Calculations on C3 Ge1 Si3 Sn1 [Cm] (+3% uniaxial strain along [100]) with B3LYP yield a calculated bandgap of 1.34 eV. With PBE0@PBE, we obtain for HgZnS2 [Cm] a calculated bandgap of 2.13 eV. With PBE+D2, we obtain for Ru2 Si5 [P4/mmm] a calculated bandgap of 0.00 eV. With AM05, we obtain for Hf4 Ta3 [Imm2] (at 3 GPa) a calculated bandgap of 0.00 eV.